{"compound": "Rb3Ce2BiTe6", "space_group": "C2/m", "method": "r2SCAN+rVV10", "average electron effective mass [m_e]": 44.00}
{"compound": "PaO(OH)Se", "space_group": "P2_1/m", "method": "r2SCAN meta-GGA", "average electron effective mass [m_e]": 8.60}
{"compound": "PoCl", "space_group": "C2/m", "method": "r2SCAN+rVV10", "average electron effective mass [m_e]": 0.25}
{"compound": "TlCrPa2O8", "space_group": "Cmmm", "method": "r2SCAN meta-GGA", "average electron effective mass [m_e]": 0.83}
{"compound": "K2AgSbS4", "space_group": "Pnn2", "method": "r2SCAN+rVV10", "average electron effective mass [m_e]": 0.53}
{"compound": "FrNp2O6", "space_group": "P-1", "method": "r2SCAN meta-GGA", "average electron effective mass [m_e]": 5.20}
{"compound": "Tl2PmDyS4", "space_group": "P2/m", "method": "r2SCAN+rVV10", "average electron effective mass [m_e]": 1.00}
{"compound": "CrAsTe", "space_group": "Pca2_1", "method": "r2SCAN meta-GGA", "average electron effective mass [m_e]": 1.20}